Calculated properties

1. Cs3NaIrO4 (C2/c): r2SCAN meta-GGA zz component of the Na electric-field-gradient tensor in its principal axis system -3.04 ×10²¹ V/m², EFG asymmetry parameter η at the Na site 0.85, magnitude of the Na quadrupole coupling constant 7.65 MHz, position of the highest-frequency peak in the sodium NQR spectrum 4.27 MHz